DFT-PBEsol run on Co1 Ge4 Ni1 (Fmmm), Sn replacing Ge (Sn_Ge), 1 in 16 finished: a = 8.173 Å, b lattice parameter = 8.138 Å, cell length c = 10.25 Å, average distance from the impurity site to the 13 nearest atoms = 2.867 Å, per-atom volume change ΔV/V0 = 2.079 %
OFR2 run on Br4 Cl2 K1 Mg1 Sb1 (C2) finished: E_form = -1.44 eV per atom
MACE-MPA-0 (machine-learned potential) run on Br3 K2 Tl1 (Immm) (remark: without LO-TO splitting) finished: highest Γ-point phonon frequency = 105 cm-1
vdW-DF2 run on Au3 Hf2 Pd1 (P4mm), Ti replacing Hf (Ti_Hf) (next to 9 Au and 1 Pd), 1 in 8 finished: DOS within ~0.4 eV of EF = 0.418 states/eV per atom
DFT-r2SCAN run on Cu3 Sn1 (P63/mmc), As replacing Cu (As_Cu), 1 in 18 finished: DOS within ~0.4 eV of EF = 0.268 states/eV per atom
r²SCAN+D3(BJ) run on (110) F6 K1 Rb2 Rh1 surface (Fm-3m), 12.6 Å film finished: ionisation energy = 4.78 eV
DFT-PBEsol run on fergusonite LaNbO4 (C2/c), Ir replacing Nb (Ir_Nb), 1 in 4 finished: net spin magnetisation per cell = 2 Bohr magnetons
HSE06+D3 run on Br6 Na1 Ta1 (C2/m) finished: a = 7.043 Å, b lattice parameter = 11.57 Å, cell length c = 6.756 Å, ρ = 4.343 g cm⁻³, mean nearest-neighbour distance = 2.559 Å, interaxial angle β in the conventional cell = 108.3 °